DFT results

1. wz-AlN:Be,Ti with 4.17% Be and 4.17% Ti as percentages of all cation sites, relaxed lattice parameters and positions (zero stress), one Al44Be2Ti2N48 SQS, no configurational averaging: r²SCAN+rVV10 mean Z* of N normal to the c axis -2.55 e, mean c-axis Born effective charge of N -2.73 e